Relaxed structures from a DFT study of interstitial H near the interface of amorphous ZrO2 on amorphous Al2O3

They can include metastable forms and reference structures, such as a clean host or a free molecule. Learned potentials proposed many of the starting structures, and made any amorphous part.

A periodic cell (Al52HO158Zr40, charge +1), relaxed in r2SCAN:
251
Lattice="11 0 0 0 11 0 0 0 23.5601" pbc="T T T"
O 0.695 4.54 0.115
Zr 10.984 6.563 0.201
Zr 1.166 9.491 0.228
O 2.307 0.194 0.444
Zr 4.622 2.25 0.427
O 9.578 3.104 0.506
O 3.843 5.398 0.499
O 6.876 7.184 0.556
Zr 8.105 1.776 0.801
O 9.754 8.054 1.059
Zr 7.874 8.867 1.054
Zr 4.387 10.029 1.051
O 4.273 7.79 1.445
O 8.607 10.901 1.398
O 1.271 7.761 1.487
O 0.811 1.939 1.608
O 7.434 4.965 1.618
O 6.202 9.842 1.803
Zr 5.365 5.771 1.926
O 4.257 1.031 1.999
O 4.992 3.642 2.018
H 10.45 10.601 1.98
O 10.238 5.788 2.146
Zr 10.958 3.798 2.161
O 0.274 10.094 2.163
O 6.901 1.584 2.523
O 2.926 9.822 2.531
Zr 2.077 0.718 2.743
O 1.621 4.245 3.039
Zr 10.545 7.977 2.993
O 8.409 8.939 3.114
Zr 2.886 7.876 3.259
Zr 8.258 5.293 3.45
O 3.879 6.112 3.359
O 6.607 6.669 3.409
Zr 7.373 10.786 3.468
Zr 5.194 2.39 3.619
O 9.475 3.558 3.589
O 1.197 6.97 3.979
O 3.295 1.629 4.122
O 9.072 0.688 4.184
O 6.923 3.877 4.238
O 0.991 0.727 4.434
O 9.365 6.926 4.361
O 6.044 9.563 4.491
Zr 2.622 4.948 4.596
O 4.398 3.923 4.714
O 10.929 8.953 4.836
Zr 7.447 7.941 4.888
O 6.515 1.377 5.086
Zr 8.368 2.461 5.057
O 3.416 8.475 5.067
Zr 10.415 10.79 5.515
O 1.775 3.37 5.635
O 7.533 5.947 5.693
O 8.512 9.603 5.666
Zr 2.335 1.391 5.989
Zr 5.804 4.783 6.013
Zr 10.956 7.126 6.006
O 1.636 5.888 6.199
Zr 4.761 9.442 6.169
O 4.163 0.421 6.284
O 10.057 1.921 6.272
O 10.217 5.175 6.279
O 4.185 5.969 6.478
O 7.747 3.431 6.73
O 6.495 8.292 6.671
O 1.303 10.824 6.744
O 4.881 3.257 7.198
Zr 0.745 4.114 7.235
O 1.092 8.081 7.422
Zr 5.754 1.407 7.475
Zr 8.514 5.246 7.541
O 7.79 0.79 7.623
Zr 7.825 9.67 7.59
O 9.942 10.445 7.578
Zr 2.869 6.891 7.741
O 9.367 7.309 7.651
O 1.599 2.301 7.906
O 5.829 10.344 7.935
O 6.443 5.29 7.984
O 3.737 8.752 7.963
Zr 9.556 1.606 8.254
O 10.023 3.728 8.424
Zr 0.761 9.866 8.46
O 1.526 5.446 8.577
O 4.009 1.005 8.883
Zr 5.115 4.216 9.053
O 6.195 2.411 9.241
O 4.114 6.054 9.443
O 0.018 0.74 9.519
O 8.416 9.294 9.501
O 8.606 5.575 9.576
Zr 4.324 10.047 9.554
Zr 2.26 1.779 9.797
O 3.223 3.647 9.776
O 2.207 10.436 9.825
Zr 9.485 7.44 9.902
O 0.079 8.71 10.041
O 8.943 2.17 10.126
O 5.801 8.501 10.16
O 2.309 7.412 10.266
Zr 2.126 5.332 10.52
O 0.833 3.696 10.647
Zr 9.609 4.053 10.634
O 5.846 10.956 10.692
Zr 5.644 1.89 11.14
O 5.604 4.047 11.09
O 10.671 6.063 11.094
Zr 4.505 7.274 11.095
Zr 7.305 9.62 11.198
Zr 10.197 0.847 11.47
O 3.718 1.602 11.453
O 3.691 9.122 11.464
O 8.47 7.845 11.593
Zr 1.576 8.951 11.58
O 1.302 1.43 11.77
O 8.225 0.348 11.946
O 8.257 4.464 12.16
O 3.261 5.925 12.207
O 6.19 6.563 12.219
O 10.186 2.727 12.281
Al 6.533 4.829 12.305
O 10.96 10.103 12.3
Al 0.896 3.166 12.378
Al 2.755 1.219 12.922
Al 10.787 6.284 12.872
O 6.491 2.12 12.961
O 1.15 7.46 13.019
Al 7.576 7.351 13.12
O 0.707 4.789 13.207
O 6.986 9.103 13.17
O 2.127 10.468 13.416
Al 8.129 1.342 13.536
O 2.242 2.902 13.549
O 9.123 6.324 13.695
O 4.275 0.634 13.809
Al 2.76 6.592 13.813
O 9.831 0.743 13.866
O 6.625 4.614 14.067
O 3.571 8.187 14.137
Al 0.333 10.677 14.066
Al 8.416 4.558 14.16
Al 5.638 1.525 14.416
Al 3.603 10.016 14.435
O 8.66 2.826 14.474
O 7.042 0.461 14.734
O 4.388 5.848 14.659
Al 1.538 4.093 14.843
Al 6.864 9.686 14.844
O 6.782 7.323 14.904
O 0.87 1.205 15.073
Al 10.238 2.129 15.096
Al 4.918 7.521 15.177
Al 5.397 4.595 15.319
O 1.951 5.839 15.259
O 5.192 9.492 15.447
O 10.823 9.646 15.404
O 10.843 3.844 15.498
O 5.228 2.785 15.6
O 8.233 9.176 15.838
O 8.431 5.213 15.973
O 3.095 10.828 15.956
Al 8.21 7.306 16.075
Al 2.189 1.351 16.226
O 2.395 3.204 16.174
O 9.981 7.082 16.386
O 9.663 1.23 16.511
Al 9.322 10.429 16.545
Al 10.249 5.197 16.62
Al 0.05 8.459 16.689
O 4.292 7.334 16.836
Al 2.273 6.268 16.996
O 5.838 4.889 17.066
Al 4.332 10.307 17.194
O 1.622 7.934 17.345
Al 5.508 2.388 17.374
Al 7.627 4.686 17.515
O 5.329 0.703 17.565
O 7.248 2.862 17.571
O 0.711 5.535 17.568
O 7.348 7.137 17.655
O 8.02 0.004 17.794
Al 8.531 1.678 17.752
O 10.338 9.693 17.823
O 2.445 1.555 17.94
Al 2.501 3.398 17.969
Al 5.599 7.601 17.974
O 9.562 4.392 18.12
O 3.165 5.179 18.097
O 5.498 9.316 18.19
O 2.949 10.088 18.399
O 4.372 3.153 18.587
Al 4.873 4.965 18.629
Al 6.821 10.292 18.831
Al 2.106 8.675 18.878
O 1.123 3.567 19.143
Al 0.114 5.079 19.239
O 9.153 2.051 19.333
O 7.591 5.135 19.268
O 5.295 6.574 19.34
Al 2.636 0.527 19.445
Al 8.005 6.99 19.428
Al 10.65 10.38 19.427
O 7.633 8.884 19.629
O 0.809 0.64 19.74
O 9.732 6.887 19.664
Al 8.779 3.837 19.771
O 0.665 9.003 19.866
O 3.017 7.921 20.165
O 6.66 0.44 20.259
O 1.074 6.238 20.272
Al 0.923 2.317 20.373
O 5.293 4.423 20.441
O 2.682 2.019 20.487
Al 3.912 3.23 20.601
Al 10.98 7.584 20.636
O 9.406 10.76 20.593
Al 8.235 1.264 20.699
O 10.201 4.261 20.75
O 3.706 10.665 20.754
O 7.784 3.014 21.019
Al 2.665 6.33 21.034
Al 5.758 6.068 21.11
O 7.263 7.004 21.144
Al 7.215 8.741 21.329
Al 3.954 8.922 21.318
Al 5.244 0.308 21.437
O 2.936 4.561 21.38
O 5.003 2.232 21.617
O 5.633 9.395 21.652
Al 6.343 3.453 21.823
O 4.372 6.958 21.879
O 0.391 2.425 22.087
Al 9.444 10.601 22.348
O 0.081 8.135 22.355
O 8.396 1 22.485
Al 10.299 3.875 22.546
O 6.412 5.066 22.528
O 8.305 9.275 22.607
O 2.01 6.448 22.781
O 9.366 5.532 22.968
O 3.143 8.917 23.012
O 0.005 10.94 23.047
O 5.084 0.344 23.23
Al 2.48 4.583 23.15
Al 1.255 1.577 23.441
O 6.552 2.715 23.497
O 2.742 2.816 23.462
Al 7.692 5.707 23.544
Al 3.55 7.113 23.5

A periodic cell (Al52HO158Zr40, net moment 1 μB), relaxed in r2SCAN:
251
Lattice="11 0 0 0 11 0 0 0 23.5601" pbc="T T T"
O 0.743 4.538 0.103
Zr 0.033 6.554 0.219
Zr 1.197 9.5 0.25
Zr 4.621 2.254 0.4
O 2.366 0.172 0.48
O 9.61 3.127 0.487
O 3.892 5.38 0.49
O 6.917 7.144 0.53
Zr 8.104 1.897 0.769
O 9.014 10.885 1.022
O 9.766 8.034 1.054
Zr 7.858 8.804 1.074
Zr 4.448 10.045 1.066
O 1.331 7.713 1.452
O 4.344 7.774 1.461
O 0.844 1.928 1.584
O 7.494 4.907 1.562
H 9.823 10.809 1.576
O 6.33 9.974 1.726
O 4.291 1.023 1.945
Zr 5.419 5.685 1.922
O 5.03 3.605 2.009
O 10.239 5.71 2.092
O 0.441 10.047 2.145
Zr 0.069 3.795 2.173
O 7.109 1.574 2.522
O 3.103 9.802 2.638
Zr 2.04 0.625 2.733
Zr 10.622 8.225 2.919
O 1.72 4.296 3.033
O 8.438 9.056 3.069
O 6.726 6.671 3.324
Zr 2.988 7.856 3.287
Zr 8.39 5.327 3.358
O 3.973 6.074 3.386
Zr 5.268 2.212 3.56
O 9.605 3.599 3.627
Zr 7.254 10.8 3.692
O 1.173 7.13 3.919
O 3.297 1.544 4.087
O 9.093 0.739 4.17
O 7.031 3.896 4.188
O 9.425 7 4.291
O 5.945 9.383 4.449
O 0.983 0.729 4.45
Zr 2.824 4.798 4.624
O 4.513 3.752 4.747
Zr 7.471 7.91 4.863
O 10.894 9.051 4.854
Zr 8.429 2.506 5.021
O 6.594 1.387 5.172
O 3.39 8.306 5.189
Zr 10.379 10.858 5.513
O 1.775 3.316 5.619
O 8.372 9.713 5.627
O 7.571 5.973 5.685
Zr 0.131 7.14 5.765
Zr 2.38 1.355 5.971
Zr 5.93 4.658 5.987
O 1.715 5.838 6.06
Zr 4.78 9.377 6.191
O 4.218 0.367 6.264
O 10.074 1.965 6.297
O 10.241 5.386 6.406
O 4.224 5.815 6.426
O 7.778 3.5 6.706
O 6.489 8.242 6.654
O 1.345 10.825 6.767
O 4.933 3.192 7.211
Zr 0.731 4.109 7.198
O 1.06 8.01 7.364
Zr 5.797 1.34 7.487
O 9.952 10.401 7.547
Zr 8.496 5.335 7.582
Zr 2.921 6.836 7.615
Zr 7.867 9.529 7.638
O 7.81 0.756 7.688
O 1.601 2.325 7.911
O 8.977 7.54 7.851
O 6.444 5.279 7.982
O 3.73 8.694 7.971
O 5.846 10.272 7.958
Zr 9.548 1.596 8.272
O 10.02 3.749 8.416
Zr 0.757 9.811 8.419
O 1.595 5.42 8.492
O 3.988 0.961 8.855
Zr 5.114 4.187 9.03
O 6.188 2.378 9.265
O 4.11 6.047 9.406
O 0.011 0.715 9.51
Zr 4.315 10.022 9.548
O 8.611 5.592 9.61
O 8.464 9.493 9.63
Zr 2.261 1.752 9.769
O 3.23 3.628 9.769
O 2.195 10.398 9.815
Zr 9.423 7.509 9.954
O 0.079 8.696 10.034
O 8.957 2.187 10.131
O 5.819 8.492 10.16
O 2.295 7.398 10.291
Zr 2.144 5.338 10.472
O 0.825 3.737 10.645
Zr 9.622 4.078 10.632
O 5.784 10.957 10.724
O 5.616 4.059 11.078
O 10.645 6.093 11.106
Zr 4.506 7.259 11.071
Zr 5.644 1.901 11.165
Zr 7.272 9.674 11.238
O 3.713 1.61 11.448
Zr 10.179 0.848 11.461
O 3.693 9.1 11.46
O 8.411 7.88 11.629
Zr 1.571 8.949 11.562
O 1.292 1.44 11.748
O 8.183 0.415 11.971
O 8.263 4.476 12.171
O 3.259 5.909 12.198
O 6.171 6.571 12.233
O 10.188 2.727 12.28
Al 6.537 4.839 12.302
O 10.94 10.103 12.303
Al 0.892 3.181 12.365
Al 2.741 1.229 12.909
Al 10.784 6.297 12.876
O 6.468 2.162 12.993
O 1.153 7.468 13.029
Al 7.54 7.375 13.15
O 0.684 4.792 13.22
O 6.962 9.131 13.214
O 2.116 10.477 13.403
O 2.234 2.912 13.537
Al 8.116 1.376 13.554
O 9.115 6.351 13.707
O 4.256 0.652 13.822
Al 2.757 6.601 13.801
O 9.812 0.747 13.879
O 6.631 4.643 14.068
O 3.565 8.2 14.143
Al 0.318 10.681 14.065
Al 8.42 4.583 14.153
Al 5.616 1.548 14.435
Al 3.584 10.025 14.432
O 8.664 2.852 14.482
O 4.384 5.87 14.663
O 7.028 0.498 14.758
Al 1.532 4.099 14.835
O 6.773 7.325 14.925
Al 6.857 9.728 14.876
O 0.866 1.213 15.061
Al 10.239 2.139 15.095
Al 4.912 7.541 15.182
Al 5.404 4.626 15.317
O 1.95 5.846 15.255
O 10.824 9.666 15.432
O 10.845 3.85 15.508
O 5.182 9.511 15.462
O 5.219 2.826 15.598
O 8.234 9.192 15.847
O 8.434 5.231 15.975
O 3.064 10.81 15.956
Al 8.214 7.318 16.077
Al 2.181 1.347 16.221
O 2.391 3.201 16.163
O 9.983 7.099 16.401
O 9.669 1.243 16.513
Al 10.247 5.202 16.62
Al 9.335 10.441 16.558
Al 0.046 8.477 16.722
O 4.302 7.362 16.844
Al 2.259 6.276 16.991
O 5.849 4.908 17.066
Al 4.333 10.306 17.181
Al 5.503 2.407 17.361
O 1.621 7.942 17.361
O 5.295 0.73 17.493
Al 7.636 4.69 17.515
O 7.246 2.869 17.576
O 0.705 5.546 17.57
O 7.36 7.159 17.663
O 8.015 0.018 17.782
Al 8.535 1.689 17.751
O 2.436 1.556 17.933
O 10.33 9.711 17.861
Al 2.5 3.399 17.955
Al 5.613 7.621 17.975
O 9.56 4.375 18.104
O 3.166 5.187 18.072
O 5.524 9.339 18.196
O 2.962 10.087 18.402
O 4.366 3.164 18.575
Al 4.868 4.983 18.615
Al 6.865 10.275 18.844
Al 2.11 8.683 18.895
O 1.131 3.578 19.133
Al 0.124 5.097 19.247
O 9.177 2.034 19.33
O 7.614 5.148 19.266
O 5.295 6.586 19.332
Al 2.635 0.528 19.442
Al 8.044 6.994 19.422
Al 10.634 10.382 19.496
O 7.705 8.896 19.628
O 0.811 0.642 19.74
O 9.773 6.862 19.655
Al 8.797 3.83 19.756
O 0.669 9.002 19.884
O 6.675 0.446 20.233
O 3.032 7.934 20.178
O 1.104 6.24 20.278
Al 0.926 2.323 20.362
O 5.308 4.431 20.412
O 2.688 2.025 20.472
Al 3.923 3.231 20.573
Al 8.257 1.25 20.704
O 10.221 4.257 20.729
Al 0 7.576 20.658
O 9.424 10.774 20.702
O 3.71 10.672 20.756
O 7.793 3.013 20.985
Al 2.696 6.339 21.041
Al 5.784 6.081 21.087
O 7.286 7.021 21.12
Al 7.256 8.758 21.326
Al 3.975 8.931 21.329
Al 5.261 0.311 21.415
O 2.967 4.565 21.362
O 5.022 2.236 21.581
O 5.661 9.403 21.606
Al 6.35 3.465 21.774
O 4.408 6.961 21.878
O 0.414 2.444 22.076
O 0.096 8.106 22.369
O 8.323 1.038 22.489
Al 10.345 3.895 22.531
O 6.452 5.073 22.48
Al 9.424 10.662 22.533
O 8.288 9.281 22.639
O 2.063 6.442 22.78
O 9.41 5.529 22.925
O 3.202 8.914 23.035
O 0.122 10.97 22.954
Al 2.515 4.582 23.132
O 5.1 0.355 23.201
Al 1.274 1.537 23.413
O 2.753 2.805 23.427
O 6.558 2.764 23.467
Al 7.742 5.68 23.502
Al 3.599 7.113 23.514

A periodic cell (Al52HO158Zr40, net moment 1 μB), relaxed in r2SCAN:
251
Lattice="11 0 0 0 11 0 0 0 23.5601" pbc="T T T"
Al 7.744 5.673 0.041
O 0.689 4.513 0.091
Zr 0.039 6.585 0.117
Al 3.317 7.112 0.082
Zr 4.593 2.226 0.437
Zr 1.155 9.446 0.393
O 9.593 3.101 0.478
O 3.733 5.376 0.541
O 7.173 7.256 0.54
O 2.322 0.161 0.598
Zr 8.104 1.808 0.842
O 10.163 8.331 1.039
Zr 4.554 9.943 1.045
Zr 8.091 8.931 1.07
O 1.719 7.543 1.248
O 4.427 7.735 1.413
O 8.722 10.983 1.394
O 0.625 1.766 1.632
O 7.407 4.931 1.649
H 10.844 1.199 1.781
O 6.385 9.854 1.753
Zr 5.372 5.735 1.912
O 4.353 1.023 2.003
O 4.957 3.617 2.005
Zr 10.895 3.956 2.107
O 10.283 5.936 2.105
O 0.821 9.79 2.403
O 6.964 1.585 2.602
O 3.4 9.816 2.721
Zr 2.215 0.5 2.804
O 1.589 4.179 3.014
Zr 10.632 8.025 3.071
O 8.527 8.931 3.12
Zr 2.981 7.869 3.249
O 9.453 3.46 3.421
O 3.9 6.08 3.367
O 6.588 6.69 3.408
Zr 7.456 10.786 3.535
Zr 5.206 2.378 3.617
Zr 8.267 5.277 3.564
O 1.255 7 3.884
O 3.342 1.543 4.144
O 9.142 0.745 4.155
O 6.781 3.862 4.226
O 1.035 0.694 4.45
O 9.385 6.943 4.427
O 6.038 9.536 4.447
Zr 2.574 4.944 4.563
O 4.304 3.874 4.72
Zr 7.428 7.929 4.854
Zr 8.363 2.546 5.005
O 10.903 8.942 4.97
O 6.526 1.362 5.141
O 3.422 8.382 5.147
Zr 10.418 10.839 5.506
O 1.735 3.365 5.622
O 8.432 9.726 5.603
O 7.489 5.932 5.682
Zr 2.353 1.407 6
Zr 5.748 4.744 5.984
Zr 10.861 7.14 6.098
O 1.563 5.899 6.161
Zr 4.77 9.436 6.151
O 4.166 0.406 6.303
O 10.04 1.956 6.286
O 10.158 5.153 6.289
O 4.128 5.92 6.457
O 7.66 3.422 6.743
O 6.51 8.295 6.656
O 1.31 10.868 6.785
O 4.831 3.241 7.199
Zr 0.714 4.114 7.217
Zr 5.782 1.418 7.433
Zr 8.449 5.203 7.529
O 1.088 8.087 7.46
O 9.349 7.334 7.632
Zr 7.825 9.685 7.567
O 9.934 10.439 7.563
O 7.793 0.79 7.687
Zr 2.855 6.9 7.683
O 1.591 2.332 7.921
O 5.834 10.351 7.924
O 6.389 5.303 7.969
O 3.754 8.742 7.969
Zr 9.556 1.606 8.257
O 9.992 3.729 8.429
Zr 0.751 9.871 8.46
O 1.52 5.452 8.552
O 3.996 1.01 8.888
Zr 5.08 4.217 9.039
O 6.182 2.428 9.227
O 4.081 6.065 9.431
O 0.009 0.738 9.524
O 8.401 9.29 9.492
Zr 4.321 10.053 9.537
O 8.59 5.585 9.559
Zr 2.263 1.778 9.789
O 3.203 3.654 9.796
O 2.201 10.431 9.83
Zr 9.467 7.449 9.906
O 8.938 2.173 10.137
O 0.057 8.722 10.053
O 5.797 8.505 10.16
O 2.284 7.423 10.294
Zr 2.107 5.351 10.502
O 0.807 3.721 10.643
Zr 9.601 4.059 10.623
O 5.843 10.964 10.685
Zr 5.645 1.901 11.122
O 5.597 4.061 11.077
O 10.656 6.079 11.091
Zr 4.489 7.279 11.081
Zr 7.295 9.626 11.189
Zr 10.191 0.857 11.47
O 3.723 1.609 11.46
O 3.69 9.128 11.462
O 8.462 7.853 11.597
Zr 1.571 8.964 11.576
O 1.299 1.447 11.761
O 8.22 0.352 11.947
O 8.25 4.473 12.15
O 3.259 5.927 12.208
O 6.181 6.577 12.213
O 10.179 2.734 12.284
Al 6.527 4.845 12.288
O 10.951 10.113 12.306
Al 0.887 3.181 12.37
Al 2.751 1.232 12.918
Al 10.786 6.295 12.869
O 6.481 2.128 12.955
O 1.147 7.471 13.027
Al 7.565 7.361 13.124
O 0.699 4.798 13.204
O 6.98 9.113 13.17
O 2.122 10.48 13.403
Al 8.12 1.353 13.529
O 2.23 2.909 13.545
O 9.121 6.331 13.689
O 4.256 0.653 13.833
Al 2.762 6.603 13.809
O 9.822 0.75 13.871
O 6.628 4.641 14.052
Al 8.415 4.568 14.14
O 3.565 8.2 14.147
Al 0.329 10.684 14.065
Al 5.63 1.543 14.42
Al 3.587 10.024 14.432
O 8.652 2.837 14.469
O 7.037 0.476 14.73
O 4.393 5.882 14.671
Al 1.537 4.089 14.839
Al 6.866 9.705 14.841
O 6.786 7.333 14.91
O 0.864 1.204 15.082
Al 10.23 2.131 15.095
Al 4.921 7.549 15.191
Al 5.41 4.632 15.311
O 1.959 5.832 15.25
O 5.195 9.505 15.446
O 10.826 9.647 15.402
O 10.839 3.841 15.483
O 5.223 2.837 15.567
O 8.236 9.187 15.831
O 8.43 5.221 15.964
O 3.059 10.787 15.957
Al 8.209 7.319 16.086
Al 2.194 1.332 16.23
O 2.393 3.191 16.172
O 9.985 7.086 16.385
O 9.648 1.232 16.511
Al 9.328 10.429 16.543
Al 10.242 5.192 16.603
Al 0.061 8.459 16.688
O 4.325 7.377 16.858
Al 2.261 6.248 16.991
O 5.851 4.897 17.067
Al 4.36 10.303 17.168
Al 5.499 2.424 17.335
O 1.632 7.918 17.338
O 5.282 0.752 17.428
O 7.244 2.855 17.536
Al 7.643 4.662 17.5
O 0.714 5.501 17.536
O 7.36 7.169 17.674
Al 8.512 1.667 17.754
O 10.341 9.694 17.818
O 8.025 10.988 17.81
O 2.477 1.546 17.94
Al 2.521 3.389 17.963
Al 5.617 7.633 18.006
O 9.565 4.371 18.098
O 3.189 5.177 18.077
O 5.558 9.359 18.205
O 2.993 10.067 18.392
O 4.399 3.167 18.604
Al 4.902 4.987 18.644
Al 2.15 8.653 18.872
Al 6.913 10.233 18.905
O 1.14 3.544 19.13
Al 0.124 5.055 19.212
O 7.595 5.119 19.242
O 9.116 2.068 19.333
Al 2.679 0.496 19.444
O 5.307 6.59 19.366
Al 8.014 6.957 19.446
Al 10.679 10.37 19.423
O 9.751 6.832 19.629
O 0.848 0.621 19.726
O 7.696 8.849 19.701
Al 8.781 3.843 19.775
O 0.687 8.982 19.824
O 1.132 6.225 20.162
O 3.051 7.912 20.169
O 6.686 0.426 20.275
Al 0.97 2.294 20.362
O 2.724 1.988 20.481
O 5.327 4.439 20.474
Al 3.959 3.205 20.575
Al 0.018 7.544 20.573
O 9.446 10.803 20.583
Al 8.243 1.288 20.726
O 10.221 4.261 20.73
O 3.739 10.625 20.764
Al 2.698 6.296 21.003
O 7.801 3.05 21.06
Al 5.728 6.082 21.191
O 7.271 6.958 21.16
Al 5.264 0.28 21.446
O 2.96 4.502 21.358
Al 7.261 8.691 21.409
Al 3.967 8.868 21.387
O 5.03 2.22 21.61
O 5.668 9.356 21.701
Al 6.347 3.469 21.868
O 4.325 6.943 21.942
O 0.402 2.397 22.061
O 0.059 8.069 22.272
Al 9.514 10.651 22.339
O 8.436 1.025 22.498
Al 10.312 3.858 22.52
O 6.388 5.082 22.62
O 8.408 9.3 22.596
O 1.953 6.354 22.652
O 9.397 5.508 22.967
O 0.088 10.948 23.044
Al 2.461 4.534 23.122
O 3.133 8.923 23.052
O 5.092 0.336 23.227
Al 1.248 1.474 23.401
O 2.662 2.744 23.508
O 6.529 2.694 23.52
